First-principles data

When a $\mathrm{V_{Y}}$ center in Al$_3$Y in P6$_3$/mmc is calculated with GGA-PBEsol (remark: the same calculation in r2SCAN missed its lab check on diffusion in compounds; a lower path may exist), the migration barrier in the basal plane is 3.42 eV, the activation energy for diffusion in the basal plane (formation + migration), stoichiometric crystal at 300 °C is 5.32 eV, the basal-plane migration barrier relative to the lowest metastable state on the path is 2.25 eV, the migration energy along the c axis is 3.42 eV, the activation enthalpy for diffusion parallel to c, ΔH$_f$ + ΔH$_m$, at stoichiometry and 300 °C is 5.32 eV and the diffusion barrier along [001] with the lowest metastable state along the pathway as the energy zero is 2.25 eV.

When interstitial chromium ($\mathrm{Cr_{i}}$) diffusion in aluminum nitride (path: the lowest for long-range travel within one plane, charge 0) is calculated with r²SCAN (remark: a change of spin could lower the barrier; not checked against measurements), the migration barrier E$_m$ is 1.02 eV and the migration volume (positive if pressure raises the barrier) is 9.3 Å^3.

When interstitial gallium ($\mathrm{Ga_{i}}$) diffusion in sapphire (alumina) (path: the lowest for long-range travel, charge +3) is calculated with GGA-PBEsol (remark: not checked against measurements), the migration barrier E$_m$ is 2.72 eV.

When interstitial manganese ($\mathrm{Mn_{i}}$) diffusion in cobalt disilicide in Fm$\bar{3}$m is calculated with r²SCAN (remark: not checked against measurements), the activation energy for migration in three dimensions is 2.88 eV and the transition-state solution energy of Mn, highest saddle, vs. elemental bulk Mn is 2.22 eV.

We ran RPBE on r2SCAN geometries on interstitial copper ($\mathrm{Cu_{i}}$) diffusion in titanium carbide in Fm$\bar{3}$m (remark: not checked against measurements) and found that its activation energy for migration in three dimensions is 2.08 eV, its transition-state solution energy of Cu, highest saddle, vs. elemental bulk Cu is 7.37 eV, its ΔE (true interstitial − most stable form, on a host atom's site) is 0.53 eV and its direct interstitial hopping barrier (no intermediate substitutional configuration) is 1.55 eV.

We ran r²SCAN on Ta migration by the interstitial mechanism in diamond cubic Si in Fd-3m (path: the lowest for long-range travel, charge +1) and found that its migration barrier E$_m$ is 2.33 eV.

When interstitial Si in LuSi in Cmcm is calculated with RPBE (remark: the same calculation in r2SCAN missed its lab check on diffusion in compounds), the migration barrier along the a axis is 1.30 eV, the sum of defect formation energy and migration barrier along a, stoichiometric crystal at 300 °C is 4.47 eV, the migration barrier along b is 1.31 eV, the activation energy Q for diffusion ∥ b, defect formation energy plus migration barrier, stoichiometric compound at 300 °C is 4.48 eV, the migration energy along the c axis is 0.93 eV and the activation enthalpy for diffusion parallel to c, ΔH$_f$ + ΔH$_m$, at stoichiometry and 300 °C is 4.09 eV.

We ran RPBE on the osmium monovacancy on the mixed osmium–silicon termination of CsCl-type OsSi(110) (surface reconstruction not considered) (remark: the same calculation in r2SCAN missed its lab check on pure metals' adatoms; this ideal face wouldn't be stable in equilibrium) and found that its migration energy along [001] is 1.95 eV and its activation energy for migration across [001] is 2.94 eV.